Computed values

AgGaSe2O8 (C2/m), V substituting for Se, 1 in 8
functional: r²SCAN
a-axis length: 8.210 Å
lattice constant b: 5.443 Å
cell length c: 7.141 Å
average distance from the impurity site to the 4 nearest atoms: 1.712 Å
volume change per atom: -0.046 %

In2GaP3 (P21), neutral P vacancy (next to 1 Ga and 3 In), 24-atom cell, from the pure elements
functional: r²SCAN
defect formation enthalpy ΔHf: 2.90 eV

VNi5 (Cmmm), (100) slab, 7.0 Å slab
functional: r²SCAN
mean distance to the closest neighbouring atom: 2.379 Å
separation of the film's two opposite outermost atomic planes: 5.219 Å
shortest interatomic distance d_min: 2.364 Å

Mg3Ir2RhSn3 (P-62m), Vac_Sn[0], 27-atom supercell, elemental reference states
functional: optB88-vdW
remark: doubtful: it includes the strain energy of another functional's geometry
defect formation enthalpy ΔHf: 1.33 eV

MgAuSb (I-4m2), Te_Sb, doped at 1 in 8, biaxially strained by -2% in the (001) plane
functional: HSE06
electronic DOS in a window of about ±0.4 eV centered on the Fermi energy: 0.167 states/eV per atom

In2AlPSb2 (I-4m2), (100) surface, 4.4 Å film
functional: r²SCAN
ionization energy: 5.05 eV

Ta2Mo (C2/m), (100) slab, 4.0 Å slab
functional: HSEsol
remark: doubtful
electronic DOS in a window of about ±0.2 eV centered on the Fermi energy: 1.006 states/eV per atom

CsAgSnCl6 (P312), (11-20) slab, 13.6 Å slab
functional: HSE06
conduction band minimum below the vacuum level: 4.37 eV

CdZn4Se2Te3 (Cm), (010) slab, 8.5 Å slab
functional: optB88-vdW
remark: doubtful: it includes the strain energy of another functional's geometry
surface formation energy: 0.40 J m⁻²

CdPd3O4 (Pm-3n), neutral Cd interstitial, 32-atom cell
functional: PBEsol
electronic DOS in a window of about ±0.4 eV centered on the Fermi energy: 0.252 states/eV per atom

Ag2SnSe3 (Fdd2), (010) slab, 6.4 Å slab
functional: HSE06
calculated minimum direct band gap: 1.293 eV

V5W2Cr (I4/mmm)
functional: HSE06
electronic DOS in a window of about ±0.2 eV centered on the Fermi energy: 0.880 states/eV per atom

NbMo15 (Pm-3m)
functional: optPBE-vdW
electronic DOS in a window of about ±0.4 eV centered on the Fermi energy: 0.630 states/eV per atom

monoclinic CaGe2O5, K_Ca, on 1 of 4 sublattice sites
functional: r2SCAN+D3(BJ)-ATM
total spin magnetic moment of the cell: 1 Bohr magnetons
maximum atom-resolved spin moment: 0.698 Bohr magnetons

La2Ir2RuNi (C2/m)
functional: SevenNet-l3i5 (machine-learned potential)
isotropic shear modulus μ (Hill approximation): 30.52 GPa
VRH-averaged elastic modulus E: 85.46 GPa
Γ-point frequency of the computational cell's topmost phonon branch: 195.4 cm⁻¹
ΔE_mix vs. R-3m La2Ru3Ni and R-3m La2Ir3Ni: 0.942 meV/atom
ν_VRH: 0.400
speed of sound (longitudinal, polycrystalline): 3.885 km s⁻¹

CuAl5 (P-3m1), Ag_Cu, on 1 of 4 sublattice sites
functional: rev-vdW-DF2
remark: doubtful: it includes the strain energy of another functional's geometry
substitution energy: 0.23 eV